First-principles data

With r²SCAN, we obtain for the bcc Mo(110) / D022 Al3Ta(112) junction (listed bottom to top, 12:3 surface-cell match, strain ≤ 1%, close-packed rows parallel) (remark: this method missed its lab check; an idealized interface) a work of adhesion (between the lower Mo and the upper Al3Ta) of 4.30 J/m². With HSE06-D3(BJ)//r²SCAN+rVV10, we obtain for tricarbonyl(trimethylenemethane)ruthenium adsorbed on a full inhibitor layer of aniline (bound by aniline + OH* → C6H6N* + H2O; 2.3 per nm²), less one molecule per cell, on hydroxylated (1̄11) surface of monoclinic ZrO₂, with 4.5 bridging OH groups per nm² (lateral cell area: 1.33 nm²) (remark: not checked against measurements) a molecular adsorption energy (negative if bound) of -1.10 eV. With optB88-vdW on rev-vdW-DF2 geometries, we obtain for an ordered monolayer of the silanetriol C2H8O3Si (O-H* + R-Si(OH)3 → O-Si(OH)2R* + H2O, R = ethyl) on hydroxylated α-quartz SiO₂(0001) (9.7 geminal silanols/nm²) (remark: not checked against measurements; the silanes aren't cross-linked; a small difference, which magnifies errors) a reaction energy per added molecule (on going from 3.25 to 4.87 per nm², negative if favourable) of -0.7 eV. Calculations on the Ta-Cl pair (Ta on Cu's site and Cl on Cu's site) in Cu (space group Fm-3m) (108-site supercell) with PBEsol on rescaled r²SCAN geometries (remark: not checked against measurements; the interaction reaches far, so further shells and periodic images may matter; only an order of magnitude, with no vibrational entropy) yield a log10 of the equilibrium pairing constant (the pairs' concentration over the product of the lone atoms', all per host atom, in dilute solution at 100 °C) of 2.9 and a log10 of the equilibrium pairing constant (the pairs' concentration over the product of the lone atoms', all per host atom, in dilute solution at 400 °C) of 2.3. With r²SCAN+rVV10, we obtain for one Re atom on a free-standing 1H-MoSe₂ sheet with an isolated Mo vacancy (remark: this method missed its lab check) an energy relative to bulk Re (at its deepest site) of -4.19 eV and an energy relative to an adatom on the pristine sheet (at its deepest site) of -10.83 eV. With harmonic transition-state theory on optB88-vdW//rev-vdW-DF2, we obtain for the reaction Ta(HN(CH3)2)(NH)* → Ta(NH)* + HN(CH3)2* on N-terminated ε-TaN(10-11) (remark: the same calculation in rev-vdW-DF2 missed its lab check on barriers; the barrier may be too low, as DFT didn't follow the whole path; the barrier may be far too high, as the path may not begin at the reactant's lowest pose) a log10 of the forward rate constant in s⁻¹ (200 °C) of 0.9, a log10 of the forward rate constant in s⁻¹ (300 °C) of 3.0, a log10 of the forward rate constant in s⁻¹ (400 °C) of 4.5 and a log10 of the backward rate constant in s⁻¹ (300 °C, per site at unit coverages) of 0.9. With PBE0-D3(BJ)//ωB97X-D3(BJ), we obtain for gaseous CF2ClI (name: chlorodifluoroiodomethane) (remark: not checked against measurements) a vertical electron affinity of 0.29 eV, an adiabatic electron affinity of 1.50 eV and an anion vertical detachment energy of 2.80 eV. With r²SCAN, we obtain for an O atom (bonded to 1 Ga and 2 Zn; 3.24 Å from the defect) at an O vacancy (charge 0; the missing O was bonded to 1 In, 1 Ga and 1 Zn; nearest metals Zn at 1.5 Å, Ga at 1.6 Å, In at 2.5 Å, Ga at 3.1 Å and Ga at 3.1 Å) in amorphous In-Ga-Zn-O (In:Ga:Zn = 1:3:2) (remark: such values missed their lab check; a learned potential made the glass; the sign means little, as η is near 1) a quadrupole coupling C_Q of ¹⁷O of -3.58 MHz and a field-gradient asymmetry η of 0.96.